First-principles data

vacancy-ordered double perovskite Rb2TeBr6, K substituting for Rb, 1 in 8 by r2SCAN meta-GGA → energy of substitution 0.23 eV
alpha-Mg3Bi2 (P-3m1), Cu substituting for Mg (6-fold site), 1 in 18 by DFT-LDA (remark: doubtful: it includes the strain energy of another functional's geometry) → energy of substitution 2.30 eV